Calculated properties

When Zn substituting for In in InGa3S6 [No. 146] (1 in 4) is calculated with DFT-PBE, the lattice constant a is 6.295 Å, the lattice constant c is 17.05 Å, the mean distance from the doped site to its 6 nearest neighbours is 2.574 Å and the change in volume per atom is -1.136 %.

When S substituting for N in Li2CN2 [No. 139] (1 in 18) is calculated with DFT-PBE, the lattice constant a is 3.764 Å, the lattice constant c is 8.786 Å, the mean distance from the doped site to its nearest neighbour is 1.628 Å and the change in volume per atom is 4.098 %.

We ran DFT-PBE on In4AsP3 [No. 215] and found that its lattice constant a is 6.013 Å.

When RuAl2 [No. 123] is calculated with DFT-PBEsol, the lattice constant a is 4.182 Å and the lattice constant c is 2.840 Å.